Calculated properties

* tetragonal ordered Hf0.5Zr0.5O2 (I-4m2), -1.5% isotropic strain within the (001) plane: DFT-PBEsol (remark: without LO-TO splitting) highest phonon wavenumber at q = 0 (without LO–TO splitting) 674 cm⁻¹
* TiPtS3Se (P3m1), +1.6% biaxial strain in the (0001) plane, other dimensions held: rVV10 (remark: without LO-TO splitting) highest phonon wavenumber at q = 0 (without LO–TO splitting) 310 cm⁻¹
* tetragonal NiPdGe (P4/nmm), +1% [110] uniaxial strain: DFT-HSE06 (remark: without LO-TO splitting) highest phonon wavenumber at q = 0 (without LO–TO splitting) 299 cm⁻¹
* tetragonal AuAg2MnS4 (I-42m), +0.5% isotropic strain within the (001) plane: MACE-MPA-0 (machine-learned potential) (remark: doubtful: it relaxed to a cell whose proportions differ from the given one's by over 8%; without LO-TO splitting) highest phonon wavenumber at q = 0 (without LO–TO splitting) 343 cm⁻¹
* tetragonal Bi3S3O2 (I4/mmm): r2SCAN+D3(BJ) (remark: without LO-TO splitting) highest phonon wavenumber at q = 0 (without LO–TO splitting) 531 cm⁻¹
* hexagonal Al2Co (P-62m): PET-OMat-S (machine-learned potential) (remark: without LO-TO splitting) highest phonon wavenumber at q = 0 (without LO–TO splitting) 400 cm⁻¹
* monoclinic ZnHg2MgCd2S6 (Cm), -1% isotropic strain within the (001) plane: DFT-r2SCAN (remark: without LO-TO splitting) highest phonon wavenumber at q = 0 (without LO–TO splitting) 362 cm⁻¹
* Heusler GaFe2Mn: DFT-r2SCAN (remark: not the ground state; without LO-TO splitting) highest phonon wavenumber at q = 0 (without LO–TO splitting) 276 cm⁻¹